Calculated properties

1. LaRh2Si2 (100) in I4/mmm, No. 139, thickness t = 8.2 Å: r²SCAN D(E) averaged from about 0.2 eV below to about 0.2 eV above EF 0.424 states/eV per atom
2. Ti2NbMo3 (010) in Amm2, No. 38, thickness t = 6.5 Å: PBEsol surface energy per unit area 2.68 J m⁻²